Simulation summary

formula, case, method, quadrupole coupling constant CQ(²⁷Al) [MHz], N↑ − N↓ in the atom's Voronoi cell [electrons]
aluminum nitride, "Ge(Al)-Ti(Al), charge +1, spin 1/2, about Cs symmetry, nucleus: Al with 4 N at 1.87 to 1.90 Å, 2.97 Å from the atom with the most spin, mean of 2 alike", DD-PBE0 on HSE06 geometries, 3.46, 0.003